First-principles data

C4H8Cl2N8Zn (space group P-1, No. 2) was studied in r²SCAN+rVV10, where its hole effective mass at 28° from [110] equals 11 mₑ and its hole effective mass at 2° from [1−10] equals 17 mₑ.
Within r2SCAN, Fr(O2)4 (space group Immm) is found to have a mh* (∥ c) of 16 mₑ, a hole eff. mass (b direction) of 19 mₑ and an effective mass of holes in the a direction of 29 mₑ.
Within r²SCAN+rVV10, C13H8AgF3N2O3S2 (space group P-1) is found to have a hole effective mass at 12° from [110] of 20 mₑ.
C11H8AuCl2N (space group Cc) was studied in r²SCAN+rVV10, where its hole eff. mass (7° from a) equals 5.7 mₑ, its valence-band hole effective mass at an angle of 7° to the reciprocal axis c* equals 9.8 mₑ and its hole eff. mass (b direction) equals 14 mₑ.